Calculated properties

Al4B6O15 [R3], Be on B's site, site 9b at 0.18 0.04 0.31 / r2SCAN with HSE06 band edges (remark: further charges may be stable) / FWHM at 300 K of the luminescence from electron capture by a centre of charge 0: 0.89 eV
Sc5SiO5 [C2/m], (20-1) slab, top layer Sc2O3, then Sc / DFT (r2SCAN) / electron work function: 2.1 eV